DFT results

Calculations on the W (110)–Nb2O5 (100) interface with r²SCAN+rVV10 yield a metal–substrate distance of 1.45 Å.

With r²SCAN+rVV10, we obtain for the Hf (0001)–tetragonal zirconia-structured HfO2 (101) interface a metal–substrate distance of 1.19 Å.